First-principles data

Q: What does rVV10 give for ordered W$_{0.5}$Mo$_{0.5}$STe in P-6m2 (-1.6% biaxial strain in the (0001) plane)?
A: The lowest optical phonon at the zone centre (negative if imaginary) is 27.29 cm⁻¹.

Q: What does MACE-MPA-0 (machine-learned potential) give for Ga5AlP4As2 in Cm?
A: The lowest optical phonon at the zone centre (negative if imaginary) is 78.45 cm⁻¹.